Calculations on Cu6TaVSe8 (P-4m2) with r2SCAN yield a formation energy of -0.59 eV/atom.